{"compound": "rearranged bare C54-TiSi2(001) carrying 23.0 adsorbed F per nm²", "system": "A = 1.57 nm² per surface cell", "method": "r²SCAN+rVV10", "remark": "a rebuilt layer, which a real surface needn't reach; r2SCAN+rVV10's magnetism here may be an artefact", "mean Bader charge before the modification (lifted surface Si bonded to 3 F of the added atoms) [e]": -0.56, "mean length of the intact back bonds to Si before the modification (lifted surface Si bonded to 3 F of the added atoms) [Å]": 2.591, "mean length of the intact back bonds to Si after the modification (lifted surface Si bonded to 3 F of the added atoms) [Å]": 2.306}
{"compound": "rearranged form of fluorinated α-Al2O3(1-102), with terminal F and bridging F, after replacing 1.6 O per nm² by 2 F each", "system": "A = 1.22 nm² per surface cell", "method": "r²SCAN+rVV10", "remark": "a rebuilt layer, which a real surface needn't reach", "mean Bader charge before the modification (lifted surface Al bonded to 2 F of the added atoms) [e]": 2.62, "mean Bader charge after the modification (lifted surface Al bonded to 2 F of the added atoms) [e]": 2.62, "mean length of the intact back bonds to F before the modification (lifted surface Al bonded to 2 F of the added atoms) [Å]": 1.814, "mean length of the intact back bonds to F after the modification (lifted surface Al bonded to 2 F of the added atoms) [Å]": 1.767}
{"compound": "4H-SiC(000-1):H (1 ML H on the top C layer) after substitution of 1.0 H nm⁻² by I", "system": "A = 0.98 nm² per surface cell", "method": "r²SCAN+rVV10", "remark": "on the hexagonally stacked one of this polytype's two terraces", "mean Bader charge before the modification (surface C bonded to 1 I of the added atoms) [e]": -2.19, "mean Bader charge after the modification (surface C bonded to 1 I of the added atoms) [e]": -2.20, "mean length of the intact back bonds to Si before the modification (surface C bonded to 1 I of the added atoms) [Å]": 1.873, "mean length of the intact back bonds to Si after the modification (surface C bonded to 1 I of the added atoms) [Å]": 1.887}
{"compound": "initially bare CoSi2(111), ending in a Si-Co-Si trilayer, after adsorbing 8.2 I per nm²", "system": "1.10 nm² cell", "method": "r²SCAN+rVV10", "mean Bader charge before the modification (surface Co bonded to 1 I of the added atoms) [e]": -1.02, "mean Bader charge after the modification (surface Co bonded to 1 I of the added atoms) [e]": -1.03, "mean length of the intact back bonds to Si before the modification (surface Co bonded to 1 I of the added atoms) [Å]": 2.287, "mean length of the intact back bonds to Si after the modification (surface Co bonded to 1 I of the added atoms) [Å]": 2.285}
{"compound": "tetragonal SrTiO3(001) in a reconstructed, hydroxylated SrO-terminated form with OH shared between two Sr and lattice OH, after Br substitution of 5.0 OH nm⁻²", "system": "A = 1.21 nm² per surface cell", "method": "r²SCAN+rVV10", "remark": "a rebuilt layer, which a real surface needn't reach", "mean Bader charge before the modification (lifted surface Sr bonded to 4 Br of the added atoms) [e]": 1.63, "mean Bader charge after the modification (lifted surface Sr bonded to 4 Br of the added atoms) [e]": 1.63, "mean length of the intact back bonds to O before the modification (lifted surface Sr bonded to 4 Br of the added atoms) [Å]": 2.550, "mean length of the intact back bonds to O after the modification (lifted surface Sr bonded to 4 Br of the added atoms) [Å]": 2.587}
{"compound": "bixbyite Y2O3(111) − 3.1 O/nm² + 3.1 S/nm² (exchange on the bare surface)", "system": "A = 1.94 nm² per surface cell", "method": "r²SCAN+rVV10", "mean Bader charge before the modification (surface Y bonded to 1 S of the added atoms) [e]": 2.19, "mean Bader charge after the modification (surface Y bonded to 1 S of the added atoms) [e]": 2.14, "mean length of the intact back bonds to O before the modification (surface Y bonded to 1 S of the added atoms) [Å]": 2.273, "mean length of the intact back bonds to O after the modification (surface Y bonded to 1 S of the added atoms) [Å]": 2.252}
{"compound": "initially bare NbN(100), after replacing 1.3 N per nm² by 3 Cl each", "system": "0.78 nm² cell", "method": "r²SCAN+rVV10", "mean Bader charge before the modification (surface Nb bonded to 1 Cl of the added atoms) [e]": 1.81, "mean Bader charge after the modification (surface Nb bonded to 1 Cl of the added atoms) [e]": 1.88, "mean length of the intact back bonds to N before the modification (surface Nb bonded to 1 Cl of the added atoms) [Å]": 2.188, "mean length of the intact back bonds to N after the modification (surface Nb bonded to 1 Cl of the added atoms) [Å]": 2.196}
{"compound": "diamond(111), with one H on each top C atom, after adsorbing 1.1 HCl per nm²", "system": "A = 0.88 nm² per surface cell", "method": "r²SCAN+rVV10", "remark": "a rebuilt layer, which a real surface needn't reach", "mean Bader charge before the modification (surface C bonded to 1 Cl of the added atoms) [e]": 0.02, "mean Bader charge after the modification (surface C bonded to 1 Cl of the added atoms) [e]": 0.08, "mean length of the intact back bonds to C before the modification (surface C bonded to 1 Cl of the added atoms) [Å]": 1.532, "mean length of the intact back bonds to C after the modification (surface C bonded to 1 Cl of the added atoms) [Å]": 1.527}
{"compound": "β-Si3N4(10-10) with 4.5 NH2 and 4.5 NH per nm², in which Cl has replaced 0.8 NH2 per nm²", "system": "A = 1.32 nm² per surface cell", "method": "r²SCAN+rVV10", "mean Bader charge before the modification (surface Si bonded to 1 Cl of the added atoms) [e]": 3.21, "mean Bader charge after the modification (surface Si bonded to 1 Cl of the added atoms) [e]": 3.17, "mean length of the intact back bonds to N before the modification (surface Si bonded to 1 Cl of the added atoms) [Å]": 1.733, "mean length of the intact back bonds to N after the modification (surface Si bonded to 1 Cl of the added atoms) [Å]": 1.715}
{"compound": "clean (001) surface of anatase TiO2 with 3.1 O nm⁻² exchanged for Cl at a ratio of 2 Cl per O", "system": "A = 1.28 nm² per surface cell", "method": "r²SCAN+rVV10", "remark": "a rebuilt layer, which a real surface needn't reach; the starting surface has a lower form", "mean Bader charge before the modification (surface Ti bonded to 1 Cl of the added atoms) [e]": 2.31, "mean Bader charge after the modification (surface Ti bonded to 1 Cl of the added atoms) [e]": 2.30, "mean length of the intact back bonds to O before the modification (surface Ti bonded to 1 Cl of the added atoms) [Å]": 1.928, "mean length of the intact back bonds to O after the modification (surface Ti bonded to 1 Cl of the added atoms) [Å]": 1.916}
{"compound": "initially clean Ag(111) after adsorption of 27.8 F atoms per nm²", "system": "A = 0.86 nm² per surface cell", "method": "r²SCAN+rVV10", "remark": "a rebuilt layer, which a real surface needn't reach", "mean Bader charge before the modification (surface Ag bonded to 3 F of the added atoms) [e]": 0.01, "mean Bader charge after the modification (surface Ag bonded to 3 F of the added atoms) [e]": 0.41, "mean length of the intact back bonds to Ag before the modification (surface Ag bonded to 3 F of the added atoms) [Å]": 2.881, "mean length of the intact back bonds to Ag after the modification (surface Ag bonded to 3 F of the added atoms) [Å]": 2.880}
{"compound": "restructured pre-fluorinated monoclinic HfO2(-111) carrying F, following adsorption of 4.6 HF molecules per nm²", "system": "A = 1.31 nm² per surface cell", "method": "r²SCAN+rVV10", "remark": "a rebuilt layer, which a real surface needn't reach", "mean Bader charge before the modification (lifted surface O bonded to 2 H of the added atoms) [e]": -1.33, "mean Bader charge after the modification (lifted surface O bonded to 2 H of the added atoms) [e]": -1.23, "mean length of the intact back bonds to Hf before the modification (lifted surface O bonded to 2 H of the added atoms) [Å]": 2.018, "mean length of the intact back bonds to Hf after the modification (lifted surface O bonded to 2 H of the added atoms) [Å]": 2.234}
{"compound": "a rearranged form of α-cristobalite SiO2(101) with NH2, after replacing 4.9 NH2 per nm² by F", "system": "1.63 nm² cell", "method": "r²SCAN+rVV10", "remark": "a rebuilt layer, which a real surface needn't reach; the surface is metastable, as it has a lower form", "mean Bader charge before the modification (surface Si bonded to 1 F of the added atoms) [e]": 3.34, "mean Bader charge after the modification (surface Si bonded to 1 F of the added atoms) [e]": 3.37, "mean length of the intact back bonds to O before the modification (surface Si bonded to 1 F of the added atoms) [Å]": 1.619, "mean length of the intact back bonds to O after the modification (surface Si bonded to 1 F of the added atoms) [Å]": 1.608}
{"compound": "Br-adsorbed InP(110) (θ = 1.4 Br/nm², initially adsorbate-free surface)", "system": "A = 1.47 nm² per surface cell", "method": "r²SCAN+rVV10", "mean Bader charge before the modification (surface P bonded to 1 Br of the added atoms) [e]": -0.82, "mean Bader charge after the modification (surface P bonded to 1 Br of the added atoms) [e]": -0.34, "mean length of the intact back bonds to In before the modification (surface P bonded to 1 Br of the added atoms) [Å]": 2.528, "mean length of the intact back bonds to In after the modification (surface P bonded to 1 Br of the added atoms) [Å]": 2.596}
{"compound": "H-passivated Si(111) slab, one H per top Si atom, with 2.6 HCl per square nanometre adsorbed on it", "system": "A = 1.15 nm² per surface cell", "method": "r²SCAN+rVV10", "remark": "a rebuilt layer, which a real surface needn't reach", "mean Bader charge before the modification (lifted surface Si bonded to 3 Cl of the added atoms) [e]": -0.01, "mean length of the intact back bonds to Si before the modification (lifted surface Si bonded to 3 Cl of the added atoms) [Å]": 2.346, "mean length of the intact back bonds to Si after the modification (lifted surface Si bonded to 3 Cl of the added atoms) [Å]": 2.338}
{"compound": "restructured bare (001) surface of monoclinic ZrO2 following uptake of 0.9 HF per nm²", "system": "A = 1.07 nm² per surface cell", "method": "r²SCAN+rVV10", "mean Bader charge before the modification (surface Zr bonded to 1 F of the added atoms) [e]": 2.62, "mean Bader charge after the modification (surface Zr bonded to 1 F of the added atoms) [e]": 2.69, "mean length of the intact back bonds to O before the modification (surface Zr bonded to 1 F of the added atoms) [Å]": 2.099, "mean length of the intact back bonds to O after the modification (surface Zr bonded to 1 F of the added atoms) [Å]": 2.138}
{"compound": "MgO(111) fluorinated to 13.1 bridging F per nm², then loaded with 8.7 adsorbed HF per nm²", "system": "A = 0.92 nm² per surface cell", "method": "r²SCAN+rVV10", "remark": "a rebuilt layer, which a real surface needn't reach", "mean Bader charge before the modification (lifted surface O bonded to 1 H of the added atoms) [e]": -1.73, "mean Bader charge after the modification (lifted surface O bonded to 1 H of the added atoms) [e]": -1.42, "mean length of the intact back bonds to Mg before the modification (lifted surface O bonded to 1 H of the added atoms) [Å]": 2.101, "mean length of the intact back bonds to Mg after the modification (lifted surface O bonded to 1 H of the added atoms) [Å]": 1.961}
{"compound": "GaN(10-10) terminated by one OH per top Ga and one H per top N, loaded with 2.0 HCl/nm²", "system": "A = 0.99 nm² per surface cell", "method": "r²SCAN+rVV10", "mean Bader charge before the modification (surface Ga bonded to 1 Cl of the added atoms) [e]": 1.75, "mean Bader charge after the modification (surface Ga bonded to 1 Cl of the added atoms) [e]": 1.68, "mean length of the intact back bonds to N before the modification (surface Ga bonded to 1 Cl of the added atoms) [Å]": 1.946, "mean length of the intact back bonds to N after the modification (surface Ga bonded to 1 Cl of the added atoms) [Å]": 1.939}
{"compound": "hexagonal La2O3(0001), initially bare, with 7.5 O per nm² each replaced by 2 Cl", "system": "A = 1.20 nm² per surface cell", "method": "r²SCAN+rVV10", "remark": "a rebuilt layer, which a real surface needn't reach", "mean Bader charge before the modification (surface La bonded to 2 Cl of the added atoms) [e]": 2.08, "mean Bader charge after the modification (surface La bonded to 2 Cl of the added atoms) [e]": 2.07, "mean length of the intact back bonds to O before the modification (surface La bonded to 2 Cl of the added atoms) [Å]": 2.418, "mean length of the intact back bonds to O after the modification (surface La bonded to 2 Cl of the added atoms) [Å]": 2.347}
{"compound": "W(110), with half a layer of O in threefold hollows (2×1), after adsorbing 7.1 F per nm²", "system": "1.13 nm² cell", "method": "r²SCAN+rVV10", "remark": "a rebuilt layer, which a real surface needn't reach", "mean Bader charge before the modification (surface W bonded to 2 F of the added atoms) [e]": 0.38, "mean Bader charge after the modification (surface W bonded to 2 F of the added atoms) [e]": 0.88, "mean length of the intact back bonds to O, W before the modification (surface W bonded to 2 F of the added atoms) [Å]": 2.627, "mean length of the intact back bonds to O, W after the modification (surface W bonded to 2 F of the added atoms) [Å]": 2.661}
{"compound": "S-adsorbed TiN(100) (θ = 1.4 S/nm², initially adsorbate-free surface)", "system": "A = 0.71 nm² per surface cell", "method": "r²SCAN+rVV10", "remark": "a rebuilt layer, which a real surface needn't reach", "mean Bader charge before the modification (surface Ti bonded to 1 S of the added atoms) [e]": 1.84, "mean Bader charge after the modification (surface Ti bonded to 1 S of the added atoms) [e]": 1.88, "mean length of the intact back bonds to N before the modification (surface Ti bonded to 1 S of the added atoms) [Å]": 2.119, "mean length of the intact back bonds to N after the modification (surface Ti bonded to 1 S of the added atoms) [Å]": 2.174}
{"compound": "initially bare VN(100), after replacing 6.0 N per nm² by 3 Cl each", "system": "A = 0.67 nm² per surface cell", "method": "r²SCAN+rVV10", "remark": "a rebuilt layer, which a real surface needn't reach; its electronic state is in doubt", "mean Bader charge before the modification (surface V bonded to 1 Cl of the added atoms) [e]": 1.64, "mean Bader charge after the modification (surface V bonded to 1 Cl of the added atoms) [e]": 1.67, "mean length of the intact back bonds to N before the modification (surface V bonded to 1 Cl of the added atoms) [Å]": 2.060, "mean length of the intact back bonds to N after the modification (surface V bonded to 1 Cl of the added atoms) [Å]": 2.064}